Computed values

Within PBE+D3(BJ), MoSTe (R3m) is found to have a volume per atom of 20.4 Å³ per atom. As3Sb (Pm) (+0.8% uniaxial strain along [001]) was studied in PET-OMat-S (machine-learned potential), where its volume per atom equals 24.9 Å³ per atom. Within DFT (PBE), Pb2BiTaO6 (R-3) (+2% uniaxial strain along [11-20]) is found to have a volume per atom of 15.6 Å³ per atom. Within DFT-LDA, AgScF4 (P4/mmm) (under 4 GPa) is found to have a volume per atom of 15.1 Å³ per atom.